Calculated properties

Within r2SCAN, IrRuRh3Pt2 (Cm, monoclinic) is found to have a theoretical density of 16.60 g/cm^3, a mean NN distance of 2.679 Å, an a-axis length of 8.608 Å, a b-axis length of 3.834 Å, a lattice constant c of 6.078 Å and a β (conventional cell) of 98.17 degrees.
Nb2VS6 (P-31m, trigonal) was studied in LDA, where its magnetic moment equals 0.1 μB per atom.
Within r2SCAN, CsRb2Cr3Se6 (Cm, monoclinic) is found to have an E_form of -1.1 eV/atom.
BaSr2Pd (Cmcm) was studied in r2SCAN+SOC, where its calculated band-gap energy equals 0.0 eV.
Within r2SCAN+rVV10, an isolated sheet of TlCrO2Cl2 (Pmm2, orthorhombic) (2-layer slab) is found to have a magnetic moment of 0.5 μB per atom.
Within HSE06, the (100) surface plane of ordered CdS0.5Te0.5 (Pmn2_1, orthorhombic) (film thickness 13.1 Å) is found to have a calculated smallest valence-to-conduction band gap at the same k-point of 2.185 eV.
Within r2SCAN, the neutral bismuth vacancy in CaBi2O6 (P4_2/mnm, tetragonal) (36-atom host supercell) is found to have an average nearest-neighbor outward relaxation at the defect site of 0.071 Å and a largest host-atom relaxation distance of 0.837 Å.
Pd4AgO8 (C2/m, monoclinic) was studied in r2SCAN, where its a-axis length equals 10.64 Å, its b-axis length equals 6.134 Å, its lattice constant c equals 5.844 Å, its theoretical density equals 6.119 g/cm^3, its mean NN distance equals 2.052 Å and its β (conventional cell) equals 109.7 degrees.
Within PBEsol, the (11-20) surface plane of ordered Sc0.5Al0.5N (P3m1, trigonal) (film thickness 5.0 Å) is found to have a calculated smallest valence-to-conduction band gap at the same k-point of 1.902 eV.
Within HLE17, nickel replacing vanadium in Ti2VCN2 (I4/mmm, tetragonal) (1 of 5 replaced) is found to have a density of states within about 0.4 eV of the Fermi energy of 0.461 states/eV per atom.
Within PBEsol, molybdenum replacing titanium in Ti3Pt (Pm-3n, cubic) (1 of 24 replaced) is found to have a density of states within about 0.4 eV of the Fermi energy of 1.117 states/eV per atom.
Within HISS, the neutral selenium vacancy (site 2 of 2) in Y6SiAs2Se3 (C2/m, monoclinic) (36-atom host supercell) is found to have a density of states within about 0.4 eV of the Fermi energy of 0.257 states/eV per atom.
Within PBEsol, the (100) surface of ScZr2In3 (Cmmm) (13.2 Å film) is found to have a WF of 3.9 eV.
Within r2SCAN, Sr2GaGeN (P2_1/m, monoclinic) is found to have an E_form of -0.8 eV/atom.
Within SCAN+rVV10, MnBe5Te6 (Cm, monoclinic) is found to have a magnetic moment of 0.4 μB per atom.
A neutral Mn vacancy in VCr2Mn (F-43m) (32-atom cell) was studied in PBEsol, where its density of states within about 0.4 eV of the Fermi energy equals 0.737 states/eV per atom, its net spin magnetisation per cell equals 0.000 μB and its highest spin moment of any atom equals 0.000 μB.
Within HSE06, Hf substituting for Sc in ScPt2Zn3 (P6/mmm) (1 in 6) (remark: doubtful: it includes the strain energy of another functional's geometry) is found to have a substitution energy of 0.5 eV.
The (100) surface plane of BaGa2Ge2 (I4/mmm, tetragonal) (film thickness 4.5 Å) was studied in r2SCAN, where its density of states within about 0.2 eV of the Fermi energy equals 0.253 states/eV per atom.
V3WB8 (P6/mmm) was studied in HSE06, where its density of states within about 0.4 eV of the Fermi energy equals 0.298 states/eV per atom.
The (100) surface plane of Ba8Ca (I4/mmm, tetragonal) (film thickness 19.1 Å) was studied in vdW-DF-cx, where its density of states within about 0.2 eV of the Fermi energy equals 1.270 states/eV per atom.
A (100) surface slab of Hf4Se (t ≈ 8 Å, outermost Hf atoms replaced with Zr) was studied in HSE06, where its WF equals 3.2 eV.
The (10-10) surface plane of Sc3Pt3CuGe2 (P-62m, hexagonal) (film thickness 11.4 Å) was studied in r2SCAN+SOC (remark: doubtful: it includes the strain energy of another functional's geometry), where its specific surface energy equals 1.8 J/m².
Within HSE06, VSnPt2Se8 (C2/m, monoclinic) is found to have a magnetic moment of 0.2 μB per atom.
Hafnium replacing barium (14-fold site) in Ba5Ga5Sn (P-6m2, hexagonal) (1 of 15 replaced) was studied in MVS, where its density of states within about 0.4 eV of the Fermi energy equals 0.284 states/eV per atom.